First-principles data

amorphous phase of InGaZnO4 (3 K/ps quench), H atom (neighbours In at 1.76 Å (which has 4 O); nearest O at 2.41 and 2.54 Å) at an O vacancy holding two H (charge 0; as two H on metals; the missing O was bonded to 1 In, 1 Ga and 2 Zn; nearest metals Ga at 1.9 Å, Zn at 2.2 Å, In at 2.4 Å, Zn at 2.5 Å and Ga at 3.5 Å) by LAK on r²SCAN geometries (remark: such values missed their lab check, which had only other elements; a learned potential made the glass) → ²H C_Q 0.057 MHz, quadrupolar asymmetry 0.07